formula; symmetry; system; experiment; theory; remark; result
ordered Cd₀.₅Hg₀.₅S; Cm, #8; +1% uniaxial strain along [100], other dimensions held; -; GLLB-SC; -; mh* (harmonic average over directions) 0.258 m_0
RbNaPb₂Cl₆; P4/mmm, #123; -; -; PBE+D3; -; mh* (harmonic average over directions) 0.229 m_0
Os₂GaP; P2₁, #4; -; -; PBE; doubtful: the gap is so narrow that the bands may be inverted; mh* (harmonic average over directions) 0.712 m_0
MgPbZnS₃; Imm2, #44; -; -; LDA; -; mh* (harmonic average over directions) 0.319 m_0
PbBeS₂; P3m1, #156; -; -; LDA; -; mh* (harmonic average over directions) 0.531 m_0
CSiO₄; I4₁md, #109; +2.4% uniaxial strain along [110], other dimensions held; -; PBEsol; -; "mh* (harmonic average over directions) 2.219 m_0; E(ε) − E(0) 2.863 meV atom⁻¹; σ_uniaxial (tensile > 0) 4.663 GPa"
SnGe₄Si₇; Cm, #8; +2.25% uniaxial strain along [010]; -; PBE; -; "mh* (harmonic average over directions) 0.140 m_0; E(ε) − E(0) 4.489 meV atom⁻¹; σ_uniaxial (tensile > 0) 2.800 GPa"
cubic WO₃; -; -4.5% uniaxial strain along [001]; -; vdW-DF-cx; doubtful; mh* (harmonic average over directions) 1.652 m_0
ordered In₀.₈Al₀.₂P; Imm2, #44; -0.8% biaxial strain in the (100) plane; -; rVV10; -; mh* (harmonic average over directions) 0.156 m_0
CaTiO3; Pm-3m; on the lattice of PbTiO3; -; r2SCAN; doubtful; mh* (harmonic average over directions) 1.210 m_0
Ba₂ZrTiO₆; P4/mmm, #123; +1.2% uniaxial strain along [110]; -; PBE; doubtful; mh* (harmonic average over directions) 1.270 m_0
Ga₃Al₃AsP₅; P1, #1; at 2 GPa; -; PBE; -; mh* (harmonic average over directions) 0.268 m_0
Na₂CO₃; C2/m, #12; -; -; PBEsol; doubtful; mh* (harmonic average over directions) 2.946 m_0
Zn₃GeO₄; R3m, #160; -; -; LDA; doubtful; mh* (harmonic average over directions) 3.029 m_0
Zn₃P₂O₈; C2/c, #15; +0.8% uniaxial strain along [010]; -; PBE; doubtful; mh* (harmonic average over directions) 3.384 m_0
TiO₂-B; -; -1.5% uniaxial strain along [010]; unstrained TiO2 (anatase, I41/amd): hole mass = 0.8 m_e (298 K); vdW-DF-cx; doubtful; mh* (harmonic average over directions) 3.823 m_0
ordered GeS₀.₁₂₅Se₀.₈₇₅; Cm, #8; -1.5% uniaxial strain along [010]; -; GLLB-SC; doubtful; mh* (harmonic average over directions) 0.439 m_0
ordered MoSe₀.₂₅Te₁.₇₅; P3m1, #156; -; -; GLLB-SC; -; mh* (harmonic average over directions) 1.647 m_0
Ga5AlAs6; Cm; +0.75% biaxial strain in the (001) plane; -; PBE; doubtful: the gap is so narrow that the bands may be inverted; mh* (harmonic average over directions) 0.053 m_0
InGa₅N₆; R3, #146; +1.6% biaxial strain in the (11-20) plane, other dimensions held; -; GLLB-SC; -; mh* (harmonic average over directions) 0.366 m_0
ordered Li₃P₀.₅As₀.₅; P6̄m2, #187; +4.5% biaxial strain in the (10-10) plane; -; PBE; -; "mh* (harmonic average over directions) 0.443 m_0; E(ε) − E(0) 16.54 meV atom⁻¹; average in-plane normal stress (+ tensile, − compressive) 3.478 GPa"
GaAl₆N₇; R3m, #160; at 20 GPa; -; PBEsol; -; mh* (harmonic average over directions) 0.742 m_0
Na₃H₆TaO₇; R3, #146; +2.4% biaxial strain in the (0001) plane; -; PBE; doubtful; mh* (harmonic average over directions) 5.649 m_0
In₄Ga₄SSe₇; P3m1, #156; -; -; r2SCAN; -; mh* (harmonic average over directions) 0.241 m_0